Calculated properties

We ran r²SCAN+rVV10//rev-vdW-DF2 on the reaction AlI3* + RhCl3* → AlClI3* + RhCl2* on the Al/Rh-terminated RhAl(110) surface (remark: the same calculation in rev-vdW-DF2 missed its lab check; close to its periodic image, so may depend on the cell's size; further bonds break past the saddle) and found that its activation barrier from the separately adsorbed reactants is 0.28 eV. When the reaction CHCHCHCHCHCHO* + O* → CHCHCHCHCHCO* + OH* on the Rh(111) surface is calculated with rev-vdW-DF2 (remark: this method missed its lab check), the activation barrier from the separately adsorbed reactants is 1.46 eV. We ran RPBE//rev-vdW-DF2 on the reaction CCCHCCHO* + O* → CCCHCCO* + OH* on Cu(111) and found that its activation barrier from the separately adsorbed reactants is 1.22 eV. When the reaction CH3CH2OH* + Br* → CH3CH2O* + HBr* on the Mo(110) surface is calculated with optB88-vdW//rev-vdW-DF2 (remark: the same calculation in rev-vdW-DF2 missed its lab check), the activation barrier from the separately adsorbed reactants is 1.27 eV. We ran r²SCAN+rVV10//rev-vdW-DF2 on the TiF4* + AlCl2* ⟶ AlCl2F* + TiF3* step at the Al-terminated γ-TiAl (110) slab (remark: the same calculation in rev-vdW-DF2 missed its lab check; the slab's lower magnetic state isn't used) and found that its activation barrier from the separately adsorbed reactants is 0.57 eV. We ran r²SCAN+rVV10//rev-vdW-DF2 on the reaction TiF4* + AlI3* → AlFI3* + TiF3* on Al-terminated Al3Ti(110) (remark: the same calculation in rev-vdW-DF2 missed its lab check; only an estimate, as no saddle converged; further bonds break past the saddle) and found that its activation barrier from the separately adsorbed reactants is 2.60 eV. We ran optB88-vdW//rev-vdW-DF2 on the reaction Nb(CH3O)* + H* → Nb* + CH3OH* on Si-terminated NbSi2(10-12) (remark: the same calculation in rev-vdW-DF2 missed its lab check; a much lower path may exist) and found that its activation barrier from the separately adsorbed reactants is 2.47 eV. We ran rev-vdW-DF2 on the reaction CH3NC(CH3)NC* + O* → CH2NC(CH3)NC* + OH* on Ru(10-15) (remark: this method missed its lab check) and found that its activation barrier from the separately adsorbed reactants is 1.50 eV. We ran optB88-vdW//rev-vdW-DF2 on the reaction NH3* + I* → NH2* + HI* on N/Ti-terminated TiN(100) (remark: the same calculation in rev-vdW-DF2 missed its lab check; a lower minimum lies just before the saddle) and found that its activation barrier from the separately adsorbed reactants is 1.99 eV. When the reaction RuF5* + AlCl2* → RuF4* + AlCl2F* on Al-terminated RuAl(100) is calculated with r²SCAN+rVV10//rev-vdW-DF2 (remark: the same calculation in rev-vdW-DF2 missed its lab check), the activation barrier from the separately adsorbed reactants is 0.73 eV. We ran rev-vdW-DF2 on the reaction CHCHCHCHC* + O* → CHCCHCHC* + OH* on the W(110) surface (remark: this method missed its lab check) and found that its activation barrier from the separately adsorbed reactants is 1.51 eV. We ran r²SCAN+rVV10//rev-vdW-DF2 on RuCl2(CO)3* + SiI3* → RuCl(CO)3* + SiClI3* on Ru/Si-terminated RuSi(110) (CsCl-type) (remark: the same calculation in rev-vdW-DF2 missed its lab check; further bonds break past the saddle; the top lies below the separated reactants or products) and found that its activation barrier from the separately adsorbed reactants is 0.86 eV. When AlF* + H* → HF* + Al* on Al3Ta(110) (Al termination) is calculated with optB88-vdW//rev-vdW-DF2 (remark: the same calculation in rev-vdW-DF2 missed its lab check; a lower path, on which other bonds change too, may exist), the activation barrier from the separately adsorbed reactants is 1.58 eV. When the reaction TiCl4* + Si* → TiCl3* + SiCl* on Si/Ti-terminated C54-TiSi2(131) (axes a < b < c) is calculated with r²SCAN+rVV10//rev-vdW-DF2 (remark: the same calculation in rev-vdW-DF2 missed its lab check; the barrier may be too low, as DFT didn't follow the whole path), the activation barrier from the separately adsorbed reactants is 1.03 eV. We ran rev-vdW-DF2 on the reaction ScI3* + Al* → ScI2* + AlI* on Al/Sc-terminated Al3Sc(111) (remark: this method missed its lab check) and found that its activation barrier from the separately adsorbed reactants is 0.92 eV. When acac* + N2H4* → Hacac* + NH2NH* on Ir(111) (Hacac: acetylacetone (enol), acac: acetylacetonate) is calculated with rev-vdW-DF2 (remark: this method missed its lab check), the activation barrier from the separately adsorbed reactants is 0.17 eV.